First-principles data

With DFT (r2SCAN), we obtain for the (010) face of ordered Cd$_{0.5}$Zn$_{0.5}$S in #26 (terminated by CdS over Zn) a tensile surface stress averaged over directions of 0.1 N/m.
Calculations on the (0001) face of BaH$_2$Ni$_3$O$_{10}$V$_2$ in #166 (terminated by half a plane of BaO$_2$ over H) with r2SCAN+U yield a tensile surface stress averaged over directions of 0.1 N/m.
Calculations on the (100) face of SSc$_2$ in #129 (terminated by SSc2 over SSc2) with DFT (r2SCAN) yield a tensile surface stress averaged over directions of 1.3 N/m.
With DFT (r2SCAN), we obtain for the (101) face of BSc$_5$Se$_4$ in #87 (terminated by half a plane of Sc over Se) a tensile surface stress averaged over directions of 0.8 N/m.